Computed values

* Ga2 In1 N3 Zr6 (C2/m), on the lattice of Zr6AlGa2N3: DFT-r2SCAN lowest zone-center optical phonon frequency (negative if imaginary) 82.21 cm-1
* F1 H2 K1 Na2 (Amm2): MS0 enthalpy of mixing ΔH_mix from the I4/mmm end members K₃H₂F and Na₃H₂F 51.51 meV/atom
* Cd2 Ru1 Ti3 (P4/mmm): DFT-r2SCAN (remark: doubtful; without LO-TO splitting) highest phonon wavenumber at q = 0 (without LO–TO splitting) 286 cm-1
* TiPd5Si4 (P4/mmm): DFT-r2SCAN magnetic moment per atom 0.12 μB per atom